Simulation summary

crystal	functional	remark	result
V_O in amorphous In-Sc-O (In:Sc = 5:1 at. ratio)	DD-PBE0	a learned potential made the glass; not checked against measurements; only 4 of 12 sites gave a value; in r2SCAN it would probably ionise first at most sites; a larger cell would probably lower r2SCAN's barrier at most sites	inter-site standard deviation of the lowest single-step vacancy migration energy, charge 0 0.29 eV
oxygen vacancy in amorphous In–Ga–Zn–O (In:Ga:Zn = 1:4:1)	HSE	a learned potential made the glass; not checked against measurements	inter-site standard deviation of the lowest single-step vacancy migration energy, charge +2 0.26 eV
V_O in amorphous In-Sn-O (In:Sn = 1:1 at. ratio)	DD-PBE0	a learned potential made the glass; not checked against measurements	inter-site standard deviation of the lowest single-step vacancy migration energy, charge +2 0.26 eV
interstitial H in amorphous In-Zn oxide (In:Zn = 1:5)	HSE	a learned potential made the glass; not checked against measurements	σ of the lowest one-hop proton barrier to another O over sites, charge +1 0.24 eV
Cl occupying the oxygen site in underdense a-InGaZnO4 (ρ = 5.24 g cm⁻³)	HSE	a learned potential made the glass; not checked against measurements; only 4 of 8 sites gave a value; a lower hop is often missed; one hop doesn't show how mobile it is; the sites that gave a value needn't be typical	site-to-site σ of the lowest single-hop barrier, Cl moving in charge state +1 0.92 eV
H interstitial in 1:1:1 (In:Sn:Zn) amorphous In-Sn-Zn oxide	DD-PBE0	a learned potential made the glass; not checked against measurements; in r2SCAN it would probably ionise first at some sites; a larger cell would probably lower r2SCAN's barrier at some sites	std. dev. of the lowest single-hop energy barrier over sites, H migration among metal sites, charge state -1 0.53 eV
H interstitial in amorphous SnO2	HISS	a learned potential made the glass; not checked against measurements; only 6 of 18 sites gave a value; in r2SCAN it would probably ionise first at some sites	std. dev. of the lowest single-hop energy barrier over sites, H migration among metal sites, charge state -1 0.76 eV
one H sitting in an O vacancy of amorphous In-Mg oxide having In:Mg = 5:1	HSE06 (relaxed in HSE06)	a learned potential made the glass; not checked against measurements; in r2SCAN it would probably ionise first at some sites	std. dev. of the lowest single-hop energy barrier over sites, H migration among metal sites, charge state +1 0.54 eV
F-for-O substitution in amorphous Ga-Zn oxide with 1 Ga to every 2 Zn	r²SCAN	a learned potential made the glass; not checked against measurements; a lower hop is often missed; one hop doesn't show how mobile it is; the sites that gave a value needn't be typical	site-to-site σ of the lowest single-hop barrier, F moving in charge state +1 0.40 eV
F interstitial in 1:2:1 (In:Ga:Zn) amorphous In-Ga-Zn oxide	HSE	a learned potential made the glass; not checked against measurements; a lower hop is often missed; one hop doesn't show how mobile it is	site-to-site σ of the lowest single-hop barrier, F moving in charge state -1 0.34 eV
F interstitial in 1:1:4 (In:Ga:Zn) amorphous In-Ga-Zn oxide	HISS	a learned potential made the glass; not checked against measurements; a lower hop is often missed; one hop doesn't show how mobile it is	site-to-site σ of the lowest single-hop barrier, F moving in charge state -1 0.32 eV
O interstitial in 10:1:1 (In:Ga:Zn) amorphous In-Ga-Zn oxide	HSE	a learned potential made the glass; not checked against measurements; it may sooner change its charge at most sites; a lower hop is often missed	standard deviation over sites of the lowest single-hop barrier (charge -2, the spare oxide ion moves on) 0.32 eV; standard deviation over sites of the lowest single-hop barrier (charge 0, the O-O bond passes to another pair of O) 0.34 eV
interstitial O in amorphous In-Ga oxide (In:Ga = 1:1)	r²SCAN	a learned potential made the glass; not checked against measurements; it may sooner change its charge at some sites; a lower hop is often missed	standard deviation over sites of the lowest single-hop barrier (charge -2, the spare oxide ion moves on) 0.33 eV
Cl on O's site in amorphous In-Zn oxide (In:Zn = 1:1)	HISS	a learned potential made the glass; not checked against measurements; a lower hop is often missed; one hop doesn't show how mobile it is	site-to-site σ of the lowest single-hop barrier, Cl moving in charge state +1 0.64 eV
O vacancy holding two H in amorphous Ga-Zn oxide (Ga:Zn = 5:1)	r²SCAN	a learned potential made the glass; not checked against measurements	σ over sites of the lowest single-step Ea (2 M–H → H2, q = 0) 0.22 eV
oxygen vacancy in amorphous In–Sn–Zn–O (In:Sn:Zn = 4:1:1)	HSE06 (relaxed in HSE06)	a learned potential made the glass; not checked against measurements	inter-site standard deviation of the lowest single-step vacancy migration energy, charge +2 0.35 eV